With r2SCAN with HSE06 band edges, we obtain for aluminum-site palladium in ordered Ga$_{0.25}$Al$_{0.75}$P [P$\bar{4}$3m, #215] (ordered alloy) (remark: such peaks were too low in GaN) a luminescence band maximum for radiative capture of a hole by the defect with charge -1 of 0.99 eV. Calculations on zirconium-site scandium in ordered Hf$_{0.5}$Zr$_{0.5}$O$_{2}$ [Cmmm, #65] with r2SCAN with HSE06 band edges + a polaron self-interaction correction (remark: a charge may not be stable; such peaks were too low in GaN; this method missed its lab check on levels) yield a peak photon energy emitted if electron capture by the 0 charge state is radiative of 3.46 eV. With r2SCAN with HSE06 band edges, we obtain for aluminum-site vanadium in YAG (yttrium aluminium garnet) [Ia$\bar{3}$d, #230] (substitutional site 16a, coordination number 6 with O ligands, mean bond length at the site 1.92 Å) (remark: such peaks were too low in GaN; this method missed its lab check on levels) a luminescence band maximum for radiative capture of a hole by the defect with charge 0 of 2.16 eV.